Simulation summary

1. wurtzite BeS (P63mc): r2SCAN meta-GGA shear modulus 69 GPa, E-modulus 167 GPa
2. SrSn2 (P63/mmc, #194): r2SCAN+rVV10 shear modulus 11 GPa, E-modulus 31 GPa